PET-OMAD-S (machine-learned potential) gives Ti2ZnAl2Ga (P2/m) a ΔE_mix vs. Cmmm Ti2ZnAl3 and Cmmm Ti2ZnGa3 of -3.917 meV atom⁻¹.